First-principles data

r²SCAN gives GaPt$_{2}$Ba$_{5}$O$_{11}$ (Pnma) a N(E$_{F}$) with SOC of 0.36 per eV per atom.